DFT results

crystal & system & functional & remark & mean Mg–X distance (X = bonded atom) [Å] & Mg-site ECoN & mean Zn–X distance (X = bonded atom) [Å] & Zn-site ECoN \\
\hline
wurtzite MgO in which 4 Mg atoms are replaced by Zn, in 16 formula units & one quasi-random cell, stress-free, space group P1 & r²SCAN+rVV10 & not checked against measurements; the wurtzite cell's phonons weren't tested & 2.030 & 4.9 & 2.052 & 4.8 \\